## a free-standing (011) film of 8 cation layers cut from polar orthorhombic (Pca21) ZrO2, polar axis c, with 1 H2O taken up on each face per 38 Å² cell
r2SCAN+rVV10 results
remark: not checked against measurements; it may have no barrier to the lower form; only metastable
effective coordination number (ECoN) of cation layer 1 from the positive polar face: 5.8
effective coordination number (ECoN) of cation layer 2 from the positive polar face: 6.9
effective coordination number (ECoN) of cation layer 3 from the positive polar face: 6.3
effective coordination number (ECoN) of cation layer 4 from the positive polar face: 6.4
effective coordination number (ECoN) of cation layer 5 from the positive polar face: 6.3
effective coordination number (ECoN) of cation layer 6 from the positive polar face: 6.6

## a single Co adatom on monolayer 1T-SnS2
transition-state theory on PBEsol with r2SCAN+rVV10's prefactor results
remark: the same calculation in r2SCAN+rVV10 missed its lab check on barriers
adatom hop rate per path along the easy diffusion direction at 25 °C: 1.1e-13 s⁻¹
adatom hop rate per path along the easy diffusion direction at 100 °C: 1.9e-08 s⁻¹
adatom hop rate per path along the easy diffusion direction at 250 °C: 0.018 s⁻¹
adatom hop rate per path along the easy diffusion direction at 400 °C: 36 s⁻¹

## molybdenum disilicide (I4/mmm, no. 139), P dopant on a Si site
PBEsol + defect scattering theory results
remark: not checked against measurements; only the initial slope, as a whole at.% may add far less; may not be converged with the cell's size
direction-averaged residual resistivity per atomic percent in the dilute limit: 9.91 μΩ cm per at.%

## a single H adatom on W(110)
RPBE results
remark: the same calculation in r2SCAN+rVV10 missed its lab check on barriers
surface migration energy by the hopping mechanism, easiest direction: 0.064 eV
adatom migration barrier for hopping in the second most favourable direction: 0.234 eV

## •C≡Si3 defect near the interface of SiO2 on polar-face 4H-SiC in model 4, 0.8 Å into the 4H-SiC from interface 2, the C face, (000-1), of 4H-SiC against SiO2, total charge 0, reaction: C• + H2 → C-H + H
r2SCAN+rVV10 + transition-state theory with a kT/h prefactor results
remark: one path at one site in one model; the same calculation in HSE06 missed its lab check
log10 of the forward rate constant (s⁻¹) from the ZPE-corrected barrier at 125 °C: 9.3
log10 of the forward rate constant (s⁻¹) from the ZPE-corrected barrier at 400 °C: 11.0
log10 of the ZPE-corrected reverse rate constant in s⁻¹ at 125 °C: 10.1
log10 of the ZPE-corrected reverse rate constant in s⁻¹ at 400 °C: 11.5

## Na + Si system (two neutral atoms in free space), lowest electronic state found, spin-unrestricted
scalar-relativistic r2SCAN results
N↑ − N↓ at 1.4 Å separation: 3
N↑ − N↓ at 1.5 Å separation: 3
N↑ − N↓ at 1.6 Å separation: 3
N↑ − N↓ at 1.8 Å separation: 3
N↑ − N↓ at 2 Å separation: 3
N↑ − N↓ at 2.2 Å separation: 3

## otherwise clean Si(001)-2×1, with one P atom in the nearest like top site that isn't bonded to the site, reaction Cl* + H* → HCl(g) (recombinative desorption) at the two atoms of one dimer (Si-Cl and Si-H), 2.36 nm² cell
r2SCAN+rVV10 results
remark: not checked against measurements
overall reaction energy, products separated: 2.95 eV

## dissociative electron attachment to gas-phase Te(CF3)Cl forming CF3⁻ and TeCl
r2SCAN-D4//ωB97X-D3(BJ) results
remark: not checked against measurements
minimum energy thermochemically required for the reaction at 0 K: 0.42 eV

## H-terminated Ru(0001) with one H atom in every fcc hollow, reaction Ru(EtCp)2 → C14H17Ru* + H* (by C-H scission; Ru(EtCp)2 = bis(ethylcyclopentadienyl)ruthenium), 1.01 nm² cell, gas at 10 Pa
transition-state theory on rev-vdW-DF2//r2SCAN+rVV10 results
remark: this method missed its lab check on sticking probabilities; another reaction may be faster
E_a(from adsorbed state, 250 °C) in the Arrhenius rate law: 1.60 eV
log k (base 10, k in s⁻¹) for the surface reaction from the adsorbed state at 250 °C: -3.3
log10 of the backward rate constant (s⁻¹) at 250 °C: 12.8
base-10 logarithm of the reactive sticking coefficient, 250 °C: -13.2

## organosilicate glass (SiCOH) with one methyl group to three Si (modelled as Si30C10O55H30), one Kr atom
r2SCAN+rVV10 results
remark: not checked against measurements; the glass is a bond-switching model
median lowest-site insertion energy E_ins (5 cells, free-gas reference, negative = bound): -0.26 eV
E_sol + ΔZPE (lowest-energy site, free-gas reference, negative if bound, median of 5 cells): -0.25 eV

## amorphous In-Zn-O with In:Zn = 1:3, O atom (bonded to 1 In and 3 Zn; 2.71 Å from the defect) at an O vacancy holding two H (charge 0; as two H on metals; the missing O was bonded to 2 In and 2 Zn; nearest metals Zn at 1.9 Å, Zn at 2.3 Å, In at 2.4 Å, In at 2.6 Å and Zn at 2.7 Å)
HSE06 on r2SCAN geometries results
remark: such values missed their lab check; a learned potential made the glass; includes a lasting rearrangement of the glass
¹⁷O C_Q: 2.05 MHz

## *CHC(CF2)O → *CHC(CF)O + *F over Cu(111)
harmonic transition-state theory on optB88-vdW//rev-vdW-DF2 results
remark: the same calculation in rev-vdW-DF2 missed its lab check on barriers
log10 of the rate constant of the forward reaction in s⁻¹ at 200 °C: 8.0
log10 of the rate constant of the forward reaction in s⁻¹ at 300 °C: 8.9
log10 of the rate constant of the forward reaction in s⁻¹ at 400 °C: 9.5
log10 of the backward rate constant in site⁻¹ s⁻¹ at 300 °C and unit coverages: 7.7

## Ga1 Se8 Ta4 (F-43m, no. 216), r2SCAN structure
DFT-r2SCAN results
ρ₀λ product (constant mean free path approximation): 48.1 ×10⁻¹⁶ Ω m²

## amorphous Ga-Zn-O with Ga:Zn = 1:1, O atom (bonded to 2 Ga and 1 Zn; 2.59 Å from the defect) at interstitial H (charge -1; as H on metal; nearest metals Zn at 1.7 Å, Zn at 1.8 Å, Ga at 2.5 Å, Zn at 3.1 Å and Ga at 3.3 Å)
LAK on r2SCAN geometries results
remark: such values missed their lab check; a learned potential made the glass; usually not the lowest form at this charge
¹⁷O C_Q: 5.38 MHz

## wet-etch step in which aqueous OH⁻ breaks the Si-H bond of the silicon model cluster SiH(SiH3)2-H, no further explicit waters, etchant at 1 mol/L, associative path
PBE0-D3(BJ)/SMD//B3LYP-D4 results
remark: this method missed its lab check; with so few waters the separated reactants lie too high, so the etchant seems too reactive
reactant-complex free energy at 25 °C, referenced to the free reactants: 19.3 kJ mol⁻¹
ΔG‡(TS1) vs. separated reactants (Si–O formation, 25 °C): 31.0 kJ mol⁻¹
ΔG(INT) vs. separated reactants (adduct, 25 °C): -19.1 kJ mol⁻¹
free energy of the second transition state (Si–H bond breaking and hydrogen transfer) with respect to the isolated reactants at 25 °C: 21.2 kJ mol⁻¹
G_rel of the product complex (25 °C, reference: infinitely separated reactants): -70.3 kJ mol⁻¹

## HfO2/SiO2 on a (110)-oriented silicon substrate, Si atom (bonded to 3 Si at 2.31 to 2.33 Å; 0.0 Å from the defect's centre; 0.6 Å into the Si from the Si/SiO2 interface at the channel's lower face) at a Si dangling bond (backed by three Si, a centre of the Pb family) (charge -1; 0.6 Å into the Si from the Si/SiO2 interface at the channel's lower face) in a stack
PBEsol ΔSCF on HSE06 geometries results
remark: atoms' shifts narrowly missed their lab check; one small model of the interface; the frozen core made Si's shifts 12% too large in test molecules
E_B(Si 2p, with defect) − E_B(Si 2p, same atom without defect): -1.25 eV
Si 2p ΔBE, initial-state part (with defect minus without, same atom): -0.92 eV
final-state contribution to the Si 2p core-level shift relative to the same atom without the defect: -0.33 eV

## polar orthorhombic (Pca21) ZrO2 with Ge on 6.25% of the cation sites, (111) film at -1% biaxial strain, one quasi-random Zr30Ge2O64 cell, uniform polarization reversal through the tetragonal structure
DFT-r2SCAN results
remark: the same calculation in r2SCAN+rVV10 missed its lab check; real films switch at far lower fields
intrinsic coercive field from the maximum slope of the switching path, forward: 9.6 MV/cm
intrinsic coercive field from the maximum slope of the switching path, backward: 8.0 MV/cm

## diamond (carbon), vanadium substitutional, charge +1, V relaxed off the site, no free-carrier scattering, 1e20 defects/cm³
HSE06 (partly with r2SCAN force constants) + T-matrix and Boltzmann transport results
remark: the same calculation in r2SCAN missed its lab check on dopants that give free carriers; from a small supercell, whose images affect the defect strongly
lattice thermal conductivity κ_L at 300 K in the mass-only approximation for defect scattering: 787 W/m-K
lattice thermal conductivity κ_L at 300 K including only the force-constant perturbation of the defect: 979 W/m-K

## a-InGaZnO (In:Ga:Zn = 1:1:4), Zn atom (bonded to 3 O; 3.78 Å from the defect) at an O vacancy (charge +2; the missing O was bonded to 1 In, 1 Ga and 1 Zn; nearest metals In at 2.2 Å, Zn at 2.3 Å, Ga at 2.8 Å, Zn at 3.1 Å and Zn at 3.4 Å)
LAK on r2SCAN geometries results
remark: such values missed their lab check; a learned potential made the glass
zinc-67 quadrupolar coupling C_Q: 53.5 MHz

## gallium phosphide (F-43m, no. 216), He_i at a (110) anti-phase boundary (APB), after sliding sideways from the ideal structure, charge 0
r2SCAN (VASP) results
QTAIM charge of He at the energetically most favorable site in the fault: -0.1 e
minimum He–Ga separation for the most stable site within the fault: 2.370 Å
Bader charge on He in the bulk-like region far from the fault: -0.1 e
minimum He–Ga distance far from the fault plane: 2.418 Å
relaxation volume at a bulk-like site far from the fault plane: 3.7 Å3

## amorphous InGaZnO4 generated with a cooling rate of 3 K/ps, H atom (neighbours Zn at 1.76 Å (which has 4 O), In at 1.98 Å (6 O), Zn at 2.12 Å (4 O); nearest O at 2.52 and 2.56 Å) at interstitial H (charge -1; as H on metal; nearest metals Zn at 1.8 Å, In at 2.0 Å, Zn at 2.1 Å, Ga at 3.1 Å and Ga at 3.4 Å)
DFT-r2SCAN results
remark: such values missed their lab check, which had only other elements; a learned potential made the glass; usually not the lowest form at this charge; includes a lasting rearrangement of the glass
²H quadrupole coupling constant C_Q: 0.027 MHz
asymmetry parameter of the nuclear quadrupole interaction: 0.67

## one added water molecule (whole or as two hydroxyls) in amorphous In-Zn oxide (In:Zn = 1:2), at a site beside a void where it rests at charge 0 as two hydroxyls, with O bonded to Zn at 2.07 Å, Zn at 2.09 Å, In at 2.19 Å, and O bonded to Zn at 2.17 Å, In at 2.20 Å, Zn at 2.21 Å
DFT-r2SCAN results
remark: a learned potential made the glass; not checked against measurements, and a related check on crystals missed; one site in one model
energy of the hydroxyl pair with respect to the undissociated molecule: -0.60 eV

## the gas-phase dissociative ionization e⁻ + TiCl3(OPh) → TiCl3 + OPh⁺ + 2 e⁻
PBE0-D3(BJ)//ωB97X-D3(BJ) results
remark: not checked against measurements
minimum energy thermochemically required for the reaction at 0 K: 11.88 eV

## crystalline InGaZnO4 (R3m) at a substitutional Ge doping level of 3.1×10²¹/cm³ (Ga-site fraction 25%), crystal with Ga and Zn in separate layers, periodic array of neutral dopants, at the undoped r2SCAN lattice, no spin-orbit coupling
LAK on r2SCAN geometries results
remark: not checked against measurements
band velocity at E_F normalised to the undoped value after correction for band folding by the dopant array: 1
retained spectral weight (unfolded band, Fermi surface): 93 %
site-projected band weight on Ge (Fermi surface): 9.6 %
projected weight of the undoped band on the atom to be replaced, at the Fermi surface: 4.5 %